DFT results

Crystal, Space group, Case, Theory, Remark, Result
Bi4InTe7, "P-3m1, trigonal", "neutral Te on the Bi site (Te_Bi) (site 1 of 2), 36-atom supercell, referenced to the pure elements", r²SCAN+D3(BJ), -, energy of formation 0.96 eV
CsCo3O6, C2/m, "neutral O vacancy (site 1 of 2), 30-atom cell, from the pure elements", PBEsol, -, energy of formation 2.60 eV
Ti4Al3, P63/m, "(0001) surface, 6.7 Å film", SG4, doubtful: it includes the strain energy of another functional's geometry, surface energy σ 2.00 J m-2
WLiF6, "Fm-3m, cubic", -, r²SCAN+SOC, "doubtful: the average over energy may be far from the value at the Fermi level itself, and can even change the other way", electronic density of states near the Fermi level (within about 0.4 eV) 0.714 states/eV per atom
FeRuLaP2, "I-4m2, tetragonal", "(100) face, 5.9 Å thick film", r2SCAN, -, mean nearest-neighbour distance 2.353 Å; separation of the film's two opposite outermost atomic planes 4.495 Å; shortest interatomic contact 2.123 Å
CdHg3S2Te2, Amm2, "neutral Hg-on-Cd antisite, 32-atom cell", HISS+SOC, -, calculated largest spacing between adjacent energy levels near the Fermi level 0.229 eV; calculated ε(lowest unoccupied) − ε(highest occupied) 0.229 eV
Al6CuRu3, "Amm2, orthorhombic", "neutral Al on the Ru site (Al_Ru) (next to 9 Al, 4 Cu and 1 Ru), periodic cell with 30 atoms", HSEsol, -, electronic density of states near the Fermi level (within about 0.4 eV) 0.198 states/eV per atom
Al5RhCa, "P4/mmm, tetragonal", "Na at the Ca position (Na_Ca), 1 of 4 replaced", rVV10+SOC, doubtful: it includes the strain energy of another functional's geometry, energy of substitution 1.52 eV
MgCd2Hg2Te5, Imm2, "(010) surface, 9.2 Å film", optB88-vdW, doubtful: it includes the strain energy of another functional's geometry, surface energy σ 0.34 J m-2
GdSF, "P4/nmm, tetragonal", "neutral Gd vacancy defect (Vac_Gd), periodic cell with 24 atoms", PBEsol, -, calculated ε(lowest unoccupied) − ε(highest occupied) 0.000 eV
Pd25Zn2Ta9, "Cm, monoclinic", near configuration, HSE06, doubtful: it includes the strain energy of another functional's geometry, E_int of the pair (< 0 for attraction) 0.475 eV
In3NiPt2La3, "P-62m, hexagonal", -, PET-OMat-S (machine-learned potential), -, mean atomic volume 23.8 Å³/atom